Simulation summary

We ran PBEsol ΔSCF on r2SCAN geometries on Ca substituting for La paired with N substituting for O in rhombohedral AlLaO3 (charge +2, atom: Ca with 1 N at 2.29 Å, 9 O at 2.34 to 2.87 Å and 1 Al at 2.88 Å, part of the defect) (remark: such values missed their lab check, which had only other elements) and found that its Ca 2p binding energy minus that of calcium substituting for lanthanum in charge state -1 is -0.51 eV.
We ran r2SCAN ΔSCF on C on O's site next to Ca on Hf's site in monoclinic HfO2 [P21/c] (charge +2, on the O site with 3 Hf at 2.04 to 2.14 Å, atom: Ca with 6 O at 2.19 to 2.35 Å and 1 C at 2.52 Å, part of the defect) (remark: such values missed their lab check, which had only other elements) and found that its Ca 2p binding energy minus that of calcium substituting for hafnium in charge state -2 is 1.30 eV, its Ca 2p initial-state CLS vs. Ca_Hf (q = -2) is 1.41 eV and its final-state screening term in ΔE_B(Ca 2p) relative to Ca_Hf(q = -2) is -0.11 eV.